With r2SCAN meta-GGA, we obtain for Pd16SiBi7 [I4/mmm] a net magnetic moment μ of 0.00 μB/atom.
With r2SCAN meta-GGA, we obtain for Tm13Te20 [P2/m, no. 10] (remark: 4f moments left out) a net magnetic moment μ of 0.00 μB/atom.
With r2SCAN meta-GGA, we obtain for MoPoO5 [P-1] a net magnetic moment μ of 0.00 μB/atom.
With r²SCAN+rVV10, we obtain for NiGaF7 [Pmma, no. 51] a net magnetic moment μ of 0.00 μB/atom.
With DFT (PBEsol), we obtain for LiRh5In4 [C2/m, no. 12] a net magnetic moment μ of 0.00 μB/atom.
Calculations on Ba3Sn(PF6)8 [Cm] with HSE06+D3 yield a net magnetic moment μ of 0.00 μB/atom.
With r2SCAN meta-GGA, we obtain for Mg2NiRhAs2 [Pmn2_1, no. 31] a net magnetic moment μ of 0.00 μB/atom.
With r²SCANh, we obtain for ThNiSn [F-43m] a net magnetic moment μ of 0.00 μB/atom.